Calculated properties

| Crystal | Case | Functional | Remark | Surface stress along the cell's 7.11 Å edge (positive if tensile) [N/m] | Surface stress perpendicular to the cell's 7.11 Å edge (positive if tensile) [N/m] | Magnitude of the shear surface stress along the cell's 7.11 Å edge [N/m] |
|---|---|---|---|---|---|---|
| polar o-phase (Pca21) HfO₂ (111) film with 3 layers of metal ions and vacuum on both sides | c-axis polarization, per 45 Å² cell: 1 extra F⁻ on the positive side, 1 F in place of O on the negative side | r2SCAN+rVV10 | not checked against measurements | 4.14 | 3.26 | 0.10 |
| 5-cation-layer free-standing (111) slab of cubic P4̄3m ZrO₂ | at -1.5% biaxial strain, bare, held to its symmetry | r2SCAN+rVV10 | not checked against measurements; keeps its phase only while its symmetry is held | 5.38 | 5.37 | 0.01 |